Calculated properties

* orthorhombic GaS₂ [No. 46]: r²SCAN+rVV10 computed minimum direct band gap 1.98 eV
* tetragonal aluminum orthovanadate [No. 82]: G0W0 with the Bethe-Salpeter equation (from r²SCAN) lowest zero-momentum exciton energy E_X (G0W0/BSE) 3.75 eV, computed E_b of the optical-gap exciton 2.96 eV
* orthorhombic MgAl₂Se₄ [No. 62]: DFT-r2SCAN bulk modulus 58 GPa
* monoclinic CoGaAl₂ [No. 8]: DFT-r2SCAN computed electronic band gap 0.00 eV